TASK on r2SCAN geometries run on Ge (Fd-3m) with Ga on 0.781% of the Ge sites (3.4×10²⁰ cm⁻³), periodic array of neutral dopants, at the undoped r2SCAN lattice, no spin-orbit coupling, conduction band edge taken at L (remark: not checked against measurements) finished: Fermi level below the valence band edge (undoped host with as many holes in rigid bands) = 0.235 eV, density of states at the Fermi level (undoped host with as many holes in rigid bands) = 2.3e+21 per eV per cm³